DFT results

Task: estimate the RPBE ΔSCF on r2SCAN+rVV10 geometries result for a surface Ti atom (bonded to 3 N, and to 3 O of the adsorbate; 0.1 Å above the adsorbate-free surface's top heavy atom) beside reacted RuO4 (split into Ru (on Ti) and 4 × O (on Ti)) on bare TiN(111), ending in Ti (coverage 1.08 per nm²) (remark: its lab check passed, but had no case like this; its calibration, in a metal, may not carry over; other products may be lower).
Answer: Ti 2p3/2 core-level binding energy relative to E_F (calibrated against one experimental peak) 455.30 eV